Relaxed structures from a DFT study of interstitial N at the threading mixed (a+c) dislocation in AlN (P63mc)

They can include metastable forms and reference structures, such as a clean host or a free molecule. Learned potentials proposed many of the starting structures, and made any amorphous part.

The defect in the dipole's cell (Al336N337, charge +1), relaxed in r2SCAN:
673
Lattice="18.421 -18.8895 1.8583 18.7425 18.8895 -2.6399 0 0 9.9566" pbc="T T T"
N 22.892 11.655 -1.542
N 16.702 11.753 -1.474
Al 27.478 7.256 -1.378
N 19.828 11.701 -1.422
Al 25.934 9.86 -1.259
N 21.568 14.377 -1.276
N 15.378 14.523 -1.286
Al 13.488 9.943 -1.174
N 18.499 14.427 -1.237
Al 24.436 7.207 -1.067
Al 26.063 4.575 -1.018
Al 15.11 7.204 -1.009
Al 22.875 9.872 -0.994
Al 24.46 12.522 -1.015
N 20.408 17.103 -0.965
Al 18.26 7.215 -0.888
Al 21.37 7.202 -0.907
Al 16.652 9.921 -0.948
Al 19.786 9.896 -0.89
Al 15.132 12.647 -0.927
N 17.339 17.182 -0.944
Al 27.908 2.023 -0.783
Al 16.837 4.517 -0.803
Al 19.962 4.519 -0.77
Al 23.04 4.518 -0.835
Al 18.303 12.604 -0.789
Al 21.408 12.57 -0.818
Al 34.513 1.049 -0.653
Al 31.4 1.234 -0.665
Al 24.851 1.844 -0.669
Al 18.683 1.821 -0.581
Al 21.771 1.819 -0.602
Al 20.097 15.29 -0.564
Al 17.038 15.362 -0.561
Al 29.577 -0.516 -0.505
Al 23.582 -0.881 -0.387
Al 26.653 -0.815 -0.396
N 31.879 4.677 -0.287
Al 18.943 18.029 -0.257
Al 9.443 0.452 -0.073
Al 33.421 3.715 -0.088
N 7.097 4.409 -0.019
Al 28.592 -3.497 0.066
Al 6.556 0.777 0.056
Al 3.502 0.871 0.066
Al 13.176 -3.678 0.235
N 8.834 7.089 0.29
Al 5.433 3.536 0.387
N 29.005 4.645 0.406
N 10.399 9.898 0.431
Al 30.306 -6.144 0.466
N 10.376 4.264 0.471
N 27.449 7.247 0.503
N 8.716 -4.665 0.635
Al 8.623 3.428 0.597
N 11.966 7.111 0.639
N 25.899 9.879 0.627
Al 11.763 -6.364 0.714
Al 7.193 6.2 0.693
N 13.516 9.947 0.745
N 7.169 -7.276 0.797
Al 30.584 3.87 0.79
N 24.422 7.207 0.82
N 26.07 4.552 0.864
Al 29.029 6.414 0.942
N 15.127 7.195 0.904
N 22.852 9.887 0.898
N 24.41 12.559 0.873
Al 10.251 -9.008 0.99
Al 10.27 -3.869 1.001
N 13.682 4.409 0.956
Al 10.363 6.116 1.03
N 18.272 7.21 1.016
N 21.37 7.201 0.989
N 16.663 9.926 0.961
N 19.778 9.908 1.01
N 15.156 12.667 0.972
N 32.733 -1.484 1.061
N 27.945 1.953 1.108
N 16.859 4.497 1.105
N 19.981 4.506 1.131
N 23.055 4.505 1.059
Al 27.473 9.01 1.061
N 18.281 12.629 1.116
N 21.371 12.598 1.079
Al 8.741 -6.411 1.208
N 5.823 -4.578 1.17
N 31.414 1.412 1.226
N 24.879 1.819 1.23
Al 11.934 8.963 1.174
Al 32.484 -3.289 1.283
N 34.515 1.097 1.256
N 12.504 1.609 1.325
N 15.61 1.763 1.31
N 18.707 1.802 1.321
N 21.797 1.801 1.298
Al 25.987 6.344 1.334
Al 13.511 11.777 1.33
N 20.026 15.326 1.337
N 16.939 15.382 1.334
N 29.578 -0.554 1.354
Al 27.637 3.743 1.432
Al 13.558 6.254 1.408
Al 15.073 9.021 1.449
Al 24.409 8.983 1.383
N 7.797 -1.97 1.5
N 20.527 -0.906 1.528
N 23.611 -0.902 1.512
N 26.681 -0.849 1.5
Al 12.165 3.436 1.535
Al 22.909 11.651 1.547
N 4.734 -1.837 1.609
N 11.319 -1.335 1.631
N 14.353 -0.995 1.633
N 17.441 -0.916 1.565
Al 16.716 6.315 1.593
Al 19.842 6.311 1.636
Al 22.932 6.304 1.554
Al 18.222 9.011 1.582
Al 21.333 8.99 1.559
Al 16.694 11.716 1.601
N 18.881 18.065 1.64
N 22.326 -14.387 1.71
N 19.213 -14.328 1.729
Al 7.385 -3.75 1.731
N 19.241 -3.61 1.75
N 22.337 -3.617 1.724
Al 34.367 -0.709 1.669
Al 15.326 3.582 1.712
Al 24.622 3.629 1.654
Al 19.827 11.688 1.656
Al 15.336 14.425 1.714
N 25.465 -3.596 1.782
Al 31.332 -0.456 1.791
N 9.416 0.483 1.789
Al 18.455 3.615 1.773
Al 21.554 3.611 1.755
N 33.395 3.809 1.781
Al 18.464 14.396 1.849
Al 21.55 14.355 1.811
N 16.155 -14.258 1.894
N 20.934 -11.683 1.87
N 24.079 -11.741 1.923
N 22.546 -9.021 1.926
N 20.935 -6.314 1.869
N 24.056 -6.324 1.898
N 16.172 -3.631 1.863
N 6.564 0.817 1.945
Al 23.375 0.915 1.937
Al 26.476 0.987 1.875
Al 29.547 1.356 1.913
Al 18.849 -17.96 1.952
N 17.838 -11.636 1.976
N 19.43 -8.986 1.957
N 25.688 -9.038 2.038
N 17.841 -6.302 1.96
Al 4.402 -3.644 1.986
N 28.668 -3.494 1.981
Al 14.13 0.835 2.007
N 3.517 0.899 1.965
Al 17.2 0.9 1.987
Al 20.285 0.908 1.972
Al 33.047 2.036 2.043
N 16.344 -8.971 2.136
N 27.202 -6.276 2.056
N 13.15 -3.758 2.102
Al 20.383 17.078 2.115
Al 20.737 -15.29 2.216
N 14.776 -6.337 2.187
Al 19.017 -1.799 2.205
Al 22.1 -1.8 2.177
Al 25.192 -1.768 2.185
Al 28.298 -1.644 2.188
Al 11.176 0.521 2.175
Al 17.324 17.144 2.152
Al 17.675 -15.234 2.302
N 14.772 -11.597 2.259
Al 15.948 -1.821 2.281
Al 9.488 -1.487 2.335
Al 6.351 -1.018 2.282
Al 3.26 -0.92 2.342
N 5.454 3.571 2.294
Al 22.473 -12.617 2.421
N 30.39 -6.14 2.407
Al 20.806 -4.505 2.37
Al 23.917 -4.504 2.384
Al 12.901 -1.968 2.395
Al 19.377 -12.57 2.453
Al 20.981 -9.9 2.508
Al 24.098 -9.937 2.544
N 13.267 -8.967 2.459
Al 19.401 -7.194 2.521
Al 22.497 -7.214 2.484
Al 17.737 -4.5 2.451
Al 27.083 -4.436 2.506
N 8.64 3.436 2.49
Al 17.901 -9.869 2.622
Al 25.63 -7.209 2.575
N 11.713 -6.341 2.593
Al 8.197 1.592 2.649
N 30.458 3.683 2.561
N 7.219 6.218 2.601
Al 16.323 -12.52 2.652
N 11.729 -11.594 2.693
Al 27.236 -9.962 2.73
Al 16.343 -7.193 2.695
Al 14.717 -4.547 2.654
Al 5.117 1.743 2.658
Al 2.04 1.811 2.666
Al 28.777 -7.142 2.808
N 10.142 -3.66 2.772
N 28.976 6.342 2.82
Al 14.842 -9.841 2.89
N 10.205 -8.995 2.871
Al 31.986 4.628 2.853
N 27.428 8.971 2.944
Al 13.295 -7.201 3.017
Al 30.345 -4.317 2.959
Al 7.1 4.37 3.044
N 10.418 6.119 2.953
Al 13.302 -12.471 3.06
N 8.685 -6.363 3.087
Al 11.702 -4.551 3.105
N 32.214 -3.41 3.101
N 11.969 8.953 3.091
N 25.941 6.304 3.219
N 13.533 11.785 3.248
Al 11.79 -9.845 3.282
N 27.565 3.668 3.308
N 13.587 6.241 3.318
Al 8.802 7.072 3.35
N 24.373 8.963 3.271
N 12.145 3.448 3.426
N 22.896 6.28 3.449
N 15.091 9.021 3.361
N 22.89 11.657 3.437
Al 10.261 -7.245 3.458
N 34.302 -0.701 3.532
N 24.57 3.588 3.547
Al 29.148 4.598 3.511
N 16.713 6.303 3.498
N 19.82 6.296 3.536
N 18.219 9.015 3.486
N 21.313 8.985 3.455
Al 10.361 9.88 3.488
N 16.699 11.743 3.513
N 7.281 -3.665 3.597
N 31.336 -0.479 3.64
N 15.305 3.563 3.619
Al 10.418 4.288 3.555
Al 27.498 7.227 3.598
N 19.823 11.706 3.556
N 15.267 14.47 3.613
N 18.424 3.591 3.677
N 21.512 3.58 3.655
Al 11.946 7.116 3.699
Al 25.94 9.851 3.72
N 18.448 14.434 3.749
N 21.551 14.38 3.705
Al 8.835 -4.625 3.753
N 23.327 0.877 3.839
N 26.422 0.941 3.779
N 29.486 1.255 3.778
Al 13.489 9.933 3.81
N 18.86 -17.931 3.856
Al 7.218 -7.259 3.896
N 4.326 -3.598 3.878
N 14.104 0.8 3.902
N 17.165 0.867 3.887
N 20.243 0.875 3.873
N 33.034 2.07 3.913
Al 24.442 7.205 3.912
Al 32.715 -1.539 4.001
N 11.155 0.552 4.05
Al 13.657 4.45 4.017
Al 26.085 4.572 3.961
Al 15.111 7.202 3.97
Al 16.652 9.916 4.033
Al 22.876 9.871 3.984
Al 24.46 12.519 3.964
Al 15.126 12.643 4.047
N 20.386 17.106 4.014
N 17.293 17.174 4.048
N 20.751 -15.263 4.118
N 18.977 -1.832 4.103
N 22.063 -1.833 4.078
N 25.163 -1.807 4.086
N 28.268 -1.705 4.089
Al 23.045 4.518 4.143
Al 18.262 7.214 4.091
Al 21.371 7.202 4.071
Al 19.785 9.898 4.088
N 17.677 -15.202 4.195
N 15.906 -1.86 4.176
N 9.429 -1.382 4.236
N 6.288 -0.963 4.184
N 3.197 -0.875 4.242
Al 27.885 2.002 4.23
Al 16.838 4.516 4.176
Al 19.963 4.519 4.209
Al 18.294 12.606 4.191
Al 21.404 12.572 4.161
N 19.373 -12.551 4.348
N 22.483 -12.595 4.323
Al 5.835 -4.599 4.269
N 17.693 -4.53 4.344
N 20.774 -4.528 4.269
N 23.895 -4.527 4.288
N 12.881 -2.023 4.273
Al 31.359 1.324 4.27
Al 24.844 1.844 4.31
N 20.972 -9.893 4.407
N 19.374 -7.204 4.417
N 22.485 -7.223 4.386
N 27.063 -4.472 4.414
Al 34.499 1.03 4.356
Al 12.504 1.675 4.395
Al 15.592 1.793 4.385
Al 18.682 1.821 4.397
Al 21.768 1.819 4.376
Al 20.068 15.292 4.411
Al 16.923 15.351 4.393
N 16.304 -12.496 4.535
N 17.877 -9.863 4.513
N 24.105 -9.933 4.451
N 25.633 -7.224 4.487
N 14.654 -4.584 4.538
Al 29.623 -0.531 4.454
N 8.143 1.656 4.54
Al 17.391 -17.002 4.587
N 27.26 -9.973 4.645
N 16.298 -7.208 4.583
Al 7.743 -2.044 4.6
Al 17.422 -0.892 4.643
Al 20.502 -0.888 4.605
Al 23.583 -0.881 4.589
Al 26.658 -0.812 4.574
N 1.99 1.85 4.565
N 5.072 1.789 4.557
N 28.795 -7.168 4.723
Al 4.703 -1.868 4.688
Al 11.291 -1.213 4.727
Al 14.339 -0.952 4.709
N 31.889 4.697 4.707
Al 18.907 18.023 4.72
Al 19.256 -14.357 4.814
Al 22.349 -14.415 4.785
N 14.8 -9.85 4.774
Al 19.224 -3.593 4.829
Al 22.308 -3.601 4.797
Al 25.419 -3.577 4.842
N 13.256 -12.493 4.933
Al 20.949 -11.694 4.949
N 13.236 -7.232 4.9
Al 20.924 -6.303 4.946
N 30.305 -4.325 4.853
Al 16.17 -3.604 4.948
Al 9.443 0.452 4.906
Al 33.43 3.738 4.899
Al 16.222 -14.289 4.984
Al 24.072 -11.754 4.992
Al 19.44 -8.983 5.039
Al 22.538 -9.02 5
Al 17.845 -6.289 5.044
Al 24.03 -6.314 4.971
N 11.616 -4.633 4.973
Al 28.563 -3.484 5.016
Al 6.555 0.777 5.034
Al 3.5 0.871 5.046
N 7.095 4.407 4.959
Al 17.875 -11.646 5.064
Al 25.662 -9.043 5.105
Al 27.157 -6.273 5.126
N 11.741 -9.878 5.163
Al 16.371 -8.967 5.224
Al 13.176 -3.681 5.214
N 10.202 -7.281 5.338
Al 14.796 -6.315 5.282
N 8.83 7.081 5.266
Al 14.829 -11.614 5.353
Al 30.306 -6.204 5.448
Al 5.432 3.535 5.366
N 10.376 4.263 5.449
N 29.072 4.565 5.399
N 10.384 9.873 5.401
N 27.463 7.223 5.475
Al 13.31 -8.977 5.554
N 8.714 -4.67 5.613
Al 32.015 -3.561 5.617
Al 8.622 3.427 5.575
N 11.966 7.109 5.617
N 25.904 9.87 5.604
Al 11.763 -6.37 5.693
Al 30.665 3.663 5.732
Al 7.191 6.195 5.671
N 13.514 9.953 5.728
Al 11.796 -11.618 5.798
N 7.17 -7.282 5.777
N 32.667 -1.658 5.845
N 26.094 4.535 5.843
N 24.431 7.199 5.8
N 13.682 4.409 5.935
Al 29.046 6.366 5.896
N 15.127 7.197 5.883
N 16.659 9.931 5.94
N 22.855 9.883 5.876
N 24.412 12.555 5.85
Al 10.256 -9.019 5.97
Al 10.269 -3.876 5.978
N 23.062 4.503 6.036
Al 10.362 6.113 6.009
N 18.272 7.212 5.995
N 21.373 7.199 5.967
Al 27.479 8.993 6.032
N 19.779 9.907 5.987
N 15.14 12.708 5.968
N 5.817 -4.579 6.149
N 31.232 1.85 6.069
N 27.959 1.895 6.122
N 16.86 4.498 6.084
N 19.983 4.507 6.109
N 18.282 12.628 6.095
N 21.372 12.596 6.058
Al 8.742 -6.416 6.187
N 24.878 1.814 6.21
Al 11.931 8.96 6.153
N 29.636 -0.65 6.342
N 34.437 1.059 6.254
N 12.503 1.609 6.303
N 15.61 1.763 6.288
N 18.706 1.803 6.299
N 21.796 1.802 6.277
Al 26 6.33 6.309
Al 13.484 11.793 6.315
N 20.037 15.328 6.311
N 16.961 15.38 6.306
Al 27.664 3.7 6.408
Al 13.558 6.254 6.386
Al 15.069 9.024 6.429
Al 24.414 8.978 6.359
N 17.339 -16.972 6.485
N 7.794 -1.971 6.478
N 17.439 -0.916 6.543
N 20.523 -0.905 6.506
N 23.602 -0.902 6.489
N 26.663 -0.854 6.472
Al 12.165 3.436 6.513
Al 22.936 6.302 6.531
Al 21.334 8.988 6.537
Al 22.912 11.648 6.525
N 4.726 -1.836 6.587
N 11.319 -1.333 6.61
N 14.353 -0.994 6.611
Al 34.221 -0.79 6.595
Al 24.63 3.626 6.63
Al 16.716 6.316 6.571
Al 19.843 6.312 6.614
Al 18.221 9.014 6.56
Al 16.688 11.723 6.575
Al 19.828 11.686 6.635
N 18.888 18.069 6.616
N 22.325 -14.388 6.688
N 19.215 -14.328 6.709
Al 7.382 -3.752 6.709
N 19.237 -3.61 6.727
N 22.325 -3.617 6.701
N 25.426 -3.601 6.749
Al 15.326 3.583 6.691
Al 21.557 3.611 6.733
N 20.933 -11.684 6.848
N 20.931 -6.315 6.847
N 16.17 -3.63 6.841
N 9.414 0.482 6.768
Al 29.599 1.198 6.833
Al 18.456 3.615 6.752
N 33.385 3.824 6.784
Al 15.396 14.442 6.758
Al 18.482 14.397 6.812
Al 21.556 14.355 6.786
Al 18.847 -17.965 6.936
N 16.164 -14.251 6.87
N 24.076 -11.744 6.901
N 19.429 -8.986 6.935
N 22.543 -9.023 6.904
N 17.84 -6.302 6.938
N 24.047 -6.328 6.877
N 28.525 -3.523 6.904
N 6.56 0.817 6.923
N 3.507 0.899 6.944
Al 23.372 0.915 6.916
Al 26.467 0.977 6.862
N 17.839 -11.634 6.955
N 25.681 -9.046 7.016
N 27.178 -6.291 7.038
Al 4.394 -3.645 6.964
Al 31.2 -1.318 6.982
Al 14.13 0.835 6.985
Al 17.2 0.9 6.966
Al 20.283 0.908 6.95
Al 32.963 2.042 6.981
N 16.343 -8.969 7.113
N 13.149 -3.757 7.08
Al 20.388 17.079 7.089
Al 17.333 17.151 7.102
Al 20.737 -15.291 7.195
N 14.772 -11.591 7.235
N 14.775 -6.337 7.166
Al 19.015 -1.799 7.183
Al 22.093 -1.8 7.155
Al 25.174 -1.774 7.16
Al 28.236 -1.676 7.158
Al 11.174 0.521 7.153
Al 17.675 -15.236 7.279
N 30.325 -6.223 7.345
Al 20.799 -4.506 7.349
Al 15.947 -1.82 7.259
Al 9.488 -1.49 7.313
Al 6.347 -1.019 7.26
Al 3.248 -0.922 7.32
N 5.451 3.57 7.272
Al 19.377 -12.571 7.431
Al 22.472 -12.619 7.4
N 13.263 -8.968 7.437
Al 17.735 -4.5 7.429
Al 23.894 -4.507 7.363
N 31.426 -3.221 7.428
Al 12.9 -1.967 7.372
Al 20.978 -9.901 7.486
Al 24.093 -9.942 7.523
Al 19.399 -7.195 7.5
Al 22.491 -7.217 7.463
Al 27.001 -4.453 7.49
N 8.638 3.435 7.467
N 30.384 3.977 7.509
Al 16.323 -12.515 7.628
Al 17.9 -9.867 7.599
Al 25.614 -7.222 7.556
N 11.711 -6.34 7.571
Al 14.716 -4.546 7.633
Al 8.194 1.592 7.627
Al 5.112 1.742 7.636
Al 2.026 1.808 7.643
N 7.218 6.216 7.58
N 11.727 -11.596 7.673
Al 27.228 -9.976 7.709
Al 16.343 -7.192 7.673
N 10.141 -3.659 7.748
N 10.204 -8.998 7.849
Al 28.746 -7.19 7.8
Al 30.039 -4.419 7.835
Al 32.025 4.737 7.809
N 28.953 6.391 7.78
Al 14.842 -9.838 7.865
N 10.418 6.118 7.931
N 27.422 8.987 7.918
Al 13.302 -12.472 8.029
Al 13.293 -7.201 7.995
Al 7.099 4.369 8.022
N 8.686 -6.364 8.065
Al 11.701 -4.55 8.083
N 11.969 8.952 8.07
N 25.937 6.307 8.199
N 24.372 8.964 8.249
N 13.531 11.801 8.232
Al 11.788 -9.849 8.261
N 32.475 -3.175 8.318
N 27.536 3.671 8.272
N 13.587 6.242 8.297
Al 8.802 7.071 8.33
N 15.091 9.025 8.34
Al 10.261 -7.247 8.436
N 12.145 3.448 8.405
N 22.894 6.279 8.426
N 21.313 8.983 8.433
N 34.302 -0.687 8.508
N 24.56 3.585 8.523
Al 10.418 4.289 8.534
Al 29.025 4.696 8.528
N 16.712 6.304 8.476
N 19.819 6.297 8.514
N 18.218 9.017 8.463
Al 10.362 9.88 8.473
N 7.283 -3.666 8.574
N 15.305 3.563 8.597
N 21.51 3.58 8.632
Al 8.836 -4.626 8.731
N 31.328 -0.561 8.673
N 29.564 1.317 8.733
N 18.423 3.591 8.655
Al 11.947 7.116 8.677
N 18.836 -17.936 8.836
N 23.333 0.877 8.818
N 26.441 0.94 8.762
Al 7.221 -7.265 8.872
N 4.331 -3.6 8.855
N 14.104 0.801 8.88
N 17.166 0.867 8.865
N 20.244 0.875 8.851
N 32.997 2.055 8.871
N 28.255 -1.701 9.049
N 11.155 0.552 9.028
Al 13.658 4.451 8.996
N 20.745 -15.266 9.096
N 18.977 -1.831 9.082
N 22.062 -1.833 9.056
N 25.159 -1.806 9.063
N 17.664 -15.212 9.171
Al 5.839 -4.602 9.245
N 20.774 -4.528 9.248
N 15.907 -1.859 9.155
Al 32.787 -1.459 9.174
N 9.431 -1.382 9.214
N 6.291 -0.964 9.161
N 3.201 -0.875 9.219
N 19.372 -12.554 9.327
N 22.482 -12.597 9.301
N 17.694 -4.527 9.322
N 23.892 -4.526 9.27
N 12.881 -2.021 9.251
N 20.972 -9.894 9.385
N 24.105 -9.934 9.43
N 19.374 -7.203 9.395
N 22.485 -7.223 9.366
N 27.048 -4.462 9.407
Al 12.505 1.675 9.373
Al 15.593 1.794 9.363
N 16.305 -12.492 9.515
N 17.878 -9.861 9.491
N 25.632 -7.225 9.468
N 14.655 -4.581 9.516
N 8.144 1.657 9.518
N 5.073 1.79 9.535
N 1.992 1.851 9.542
Al 17.352 -17.019 9.554
N 27.259 -9.978 9.626
N 16.301 -7.202 9.561
Al 7.745 -2.045 9.577
Al 17.423 -0.891 9.621
Al 20.502 -0.887 9.584
N 28.791 -7.189 9.716
N 30.172 -4.413 9.704
Al 4.707 -1.868 9.664
Al 11.292 -1.212 9.705
Al 14.34 -0.951 9.687
Al 19.249 -14.363 9.79
Al 22.346 -14.417 9.763
N 14.807 -9.83 9.751
Al 19.224 -3.591 9.808
Al 22.308 -3.6 9.778
Al 25.417 -3.573 9.833
N 13.264 -12.421 9.908
Al 20.948 -11.696 9.927
N 13.236 -7.224 9.878
Al 20.925 -6.302 9.925
Al 16.171 -3.602 9.926
Al 16.225 -14.286 9.967
Al 24.072 -11.755 9.971
Al 17.878 -11.644 10.041
Al 19.441 -8.982 10.017
Al 22.538 -9.02 9.979
Al 17.847 -6.285 10.022
Al 24.032 -6.314 9.95
N 11.616 -4.628 9.951
N 11.737 -9.856 10.142
Al 25.664 -9.043 10.085
Al 27.164 -6.27 10.102
Al 16.377 -8.957 10.203
Al 14.846 -11.584 10.331
N 10.2 -7.272 10.316
Al 14.798 -6.311 10.26
Al 13.312 -8.967 10.531
Al 11.784 -11.59 10.771
N 17.344 -16.963 11.45
